Simulation summary

* tetragonal ZrSiS (zirconium silicon sulfide) (space group P4/nmm, no. 129): r2SCAN lattice constant a 3.547 Å, lattice constant c 8.158 Å, density 4.898 g/cm³, mean distance to the nearest neighbour 2.611 Å, shortest distance between two atoms 2.508 Å; vs experiment: a = 3.544 Å (tetragonal), density = 4.96 g/cm³ (tetragonal, calculated from X-ray cell)
* tetragonal ZnBeO<sub>2</sub> (space group I-42d, no. 122), (110)-oriented surface, 9.0 Å film: SCAN ionization energy 6.63 eV